Computed values

At the TASK level, In_Hf near the a-HfO2/a-InGaZn4O7 interface (1.1 Å into the amorphous HfO2 from interface 1, at a site bonded to 7 O) (remark: one site in one model; one charge is only metastable; the glass itself may hold the carrier; the same calculation in HSE06 missed its lab check) shows a Fermi level above the amorphous InGaZn4O7 VBM at which charge states 0 and -1 have equal formation energy of -0.42 eV.

At the r²SCAN level, complex of one oxygen vacancy and 2 fluorine atoms near the a-Al2O3/a-InGaZn4O7 interface (0.2 Å into the amorphous Al2O3 from interface 1) (remark: one site in one model; one charge is only metastable; the glass itself may hold the carrier; the same calculation in HSE06 missed its lab check) shows a Fermi level above the amorphous InGaZn4O7 VBM at which charge states +1 and 0 have equal formation energy of -0.02 eV.